Computed values

Formula; Symmetry; Case; Theory; Remark; Result
WCo3Al2 intermetallic; P4/mmm; (110) surface, 7.7 Å film; HSE06; -; DOS near E_F (about ±0.2 eV) 0.388 states/eV per atom
SrMg2In9 intermetallic; P4/mmm; Au_{Mg}, 1 in 8; r2SCAN; -; DOS near E_F (about ±0.4 eV) 0.397 states/eV per atom
strontium tantalum aluminum oxide Sr3TaAl2O9; P-3m1; Ge_{Al}, 1 in 6; r2SCAN; -; DOS near E_F (about ±0.4 eV) 0.302 states/eV per atom
Sr2H3NO6; P-62m; K substituting for Sr, 1 in 4; PBEsol; -; substitution energy E_sub 5.23 eV
MnFe5Ni6 intermetallic; P4/mmm; Pt_{Ni} (site 2 of 3), 8.33% Pt; PBEsol; -; "DOS near E_F (about ±0.4 eV) 0.936 states/eV per atom; spin polarisation of the electronic states near the Fermi level -5.84 %; total spin magnetic moment of the cell 35.33 Bohr magnetons; largest local magnetic moment (spin contribution) 2.610 Bohr magnetons"
Zr5Cu2Al intermetallic; I4/mmm; (100) surface, 6.4 Å film; HSEsol; -; calculated bandgap energy 0.00 eV
Ir3Ga2Al intermetallic; P4/mmm; Sn_{Ga}, 1 in 8; BEEF-vdW; doubtful: the average over energy may be far from the value at the Fermi level itself, and can even change the other way; DOS near E_F (about ±0.4 eV) 0.296 states/eV per atom
PuCl3; P63/m; (0001) surface, 6.2 Å film; MVS; doubtful; "DOS near E_F (about ±0.2 eV) 0.468 states/eV per atom; spin polarisation of the electronic states near the Fermi level 100 %"